Formula & Space group & Method & CIELAB lightness L* & CIELAB a* (+ red, − green) & b* (CIELAB color) & CIELAB chroma C* \\
\hline
hexagonal BaFe2Ga9 & P6/mmm & r2SCAN meta-GGA & 83 & -1 & 3 & 3 \\
CaGaAs & Pnma & r2SCAN meta-GGA & 72 & -1 & 0.00 & 1 \\
NiRhPdPt & I-4m2 & r2SCAN meta-GGA & 88 & 0.00 & 4 & 4 \\
RhPdSn2 & Pmc21 & r2SCAN meta-GGA & 79 & 0.00 & 4 & 4 \\
tetragonal Ba2RuCuN & P4/mmm & r²SCAN+rVV10 & 75 & 0.00 & 2 & 2 \\
Ba4Bi3O11 & Amm2 & r2SCAN meta-GGA & 46 & -1 & 7 & 7 \\
tetragonal BaZnBiAs & I4/mmm & r²SCAN+rVV10 & 60 & 11 & -9 & 14 \\
Zn2In2Sn & P4/mbm & r2SCAN meta-GGA & 95 & 0.00 & 0.00 & 0.00 \\